Simulation summary

Q: What does DFT-PBEsol give for a neutral O vacancy (site 1 of 2) in Li2TaNbO6 (space group R3) (40-atom cell)?
A: The mean outward shift of the defect site's first shell of neighbours is 0.054 Å and the largest shift of a host atom is 0.128 Å.